Simulation summary

Formula; System; Theory; Remark; Length of the new Cl-Mg bond in the product [Å]
MgF2(110); ligand transfer F* + SnCl4 → Cl* + SnFCl3, which hands Cl to a top Mg atom (originally bonded to 5 F), 1.58 nm² cell; r2SCAN+rVV10; the product has a lower form; 2.44